Simulation summary

Q: What does r2SCAN+rVV10 give for Y$_{2}$CI (No. 194)?
A: The density is 5.87 g/cm^3, the E$_{hull}$ (compound itself excluded from the hull) is -39 meV/atom, the E$_{coh}$ per atom is 5.43 eV atom⁻¹ and the density of states at the Fermi energy is 0.55 per eV per atom.